First-principles data

When Cu1 Ni1 V1 Zn1 (space group P4mm, tetragonal) is calculated with DFT-r2SCAN, the bare intraband plasma frequency ħω_p is 4.03 eV, the minimum unscreened plasma energy over polarizations is 3.56 eV, the ħω of the lowest plasmon is 13.39 eV, the Q_LSP (−ε′/ε″) at 633 nm is 0.03, the solar absorptance αs (opaque) is 38 % and the daylight transmittance of a 10 nm film is 20 %.
When Ag3 Mn1 Pd4 (space group I4/mmm, tetragonal) is calculated with DFT-r2SCAN, the bare intraband plasma frequency ħω_p is 5.75 eV, the Q_LSP (−ε′/ε″) at 633 nm is 0.20, the solar absorptance αs (opaque) is 37 %, the daylight transmittance of a 10 nm film is 25 %, the width of the hyperbolic region is 0.00 eV and the average interband ε₂ between 800 and 2500 nm is 24.
When CaPdZn2Si (space group Imm2) is calculated with DFT-r2SCAN, the bare intraband plasma frequency ħω_p is 5.71 eV, the minimum unscreened plasma energy over polarizations is 5.13 eV, the ħω of the lowest plasmon is 13.57 eV, the Q_LSP (−ε′/ε″) at 633 nm is 0.73, the solar absorptance αs (opaque) is 34 % and the daylight transmittance of a 10 nm film is 35 %.
When Al1 Cu2 In1 Pd2 Ti2 (space group P4̄m2, tetragonal) is calculated with DFT-r2SCAN, the bare intraband plasma frequency ħω_p is 3.14 eV, the minimum unscreened plasma energy over polarizations is 2.94 eV, the ħω of the lowest plasmon is 13.78 eV, the solar absorptance αs (opaque) is 49 %, the daylight transmittance of a 10 nm film is 34 % and the width of the hyperbolic region is 0.00 eV.
When CrCoIrAl (space group F-43m) is calculated with DFT-r2SCAN, the bare intraband plasma frequency ħω_p is 2.28 eV, the ħω of the lowest plasmon is 18.36 eV, the solar absorptance αs (opaque) is 49 %, the daylight transmittance of a 10 nm film is 18 % and the average interband ε₂ between 800 and 2500 nm is 24.
We ran DFT-r2SCAN on Al3 In1 Nb12 (space group Pmmm, orthorhombic) and found that its bare intraband plasma frequency ħω_p is 3.17 eV, its ħω of the lowest plasmon is 18.91 eV, its Q_LSP (−ε′/ε″) at 633 nm is 0.07, its solar absorptance αs (opaque) is 37 %, its daylight transmittance of a 10 nm film is 19 % and its width of the hyperbolic region is 0.00 eV.
When CaPt3P (space group P4/nmm) is calculated with DFT-r2SCAN, the bare intraband plasma frequency ħω_p is 3.68 eV, the minimum unscreened plasma energy over polarizations is 3.39 eV, the ħω of the lowest plasmon is 13.69 eV, the Q_LSP (−ε′/ε″) at 633 nm is 0.02, the solar absorptance αs (opaque) is 44 % and the daylight transmittance of a 10 nm film is 21 %.
We ran DFT-r2SCAN on Cu12Ga3Ge (space group P4/mmm) and found that its bare intraband plasma frequency ħω_p is 7.88 eV, its minimum unscreened plasma energy over polarizations is 7.47 eV, its ħω of the lowest plasmon is 16.54 eV, its Q_LSP (−ε′/ε″) at 633 nm is 1.4, its solar absorptance αs (opaque) is 21 % and its daylight transmittance of a 10 nm film is 34 %.
When Cu2 Rh1 Zr3 (space group Cmmm, orthorhombic) is calculated with DFT-r2SCAN, the bare intraband plasma frequency ħω_p is 4.25 eV, the minimum unscreened plasma energy over polarizations is 3.42 eV, the ħω of the lowest plasmon is 13.32 eV, the Q_LSP (−ε′/ε″) at 633 nm is 0.60, the solar absorptance αs (opaque) is 37 % and the daylight transmittance of a 10 nm film is 36 %.
When Au3 Ba2 Sn1 (space group Pmm2, orthorhombic) is calculated with DFT-r2SCAN, the bare intraband plasma frequency ħω_p is 3.45 eV, the minimum unscreened plasma energy over polarizations is 2.81 eV, the ħω of the lowest plasmon is 3.12 eV, the transparency bandwidth above the plasmon resonance is 0.00 eV, the Q_LSP (−ε′/ε″) at 633 nm is 0.22 and the solar absorptance αs (opaque) is 48 %.
When Ag1 Cu1 La2 Mg4 (space group Amm2, orthorhombic) is calculated with DFT-r2SCAN, the bare intraband plasma frequency ħω_p is 3.36 eV, the minimum unscreened plasma energy over polarizations is 3.09 eV, the ħω of the lowest plasmon is 10.91 eV, the Q_LSP (−ε′/ε″) at 633 nm is 0.59, the solar absorptance αs (opaque) is 35 % and the daylight transmittance of a 10 nm film is 24 %.
When Pt5 Ti1 Zn2 (space group I4/mmm, tetragonal) is calculated with DFT-r2SCAN, the bare intraband plasma frequency ħω_p is 3.78 eV, the minimum unscreened plasma energy over polarizations is 3.66 eV, the ħω of the lowest plasmon is 20.79 eV, the solar absorptance αs (opaque) is 39 %, the daylight transmittance of a 10 nm film is 12 % and the width of the hyperbolic region is 0.00 eV.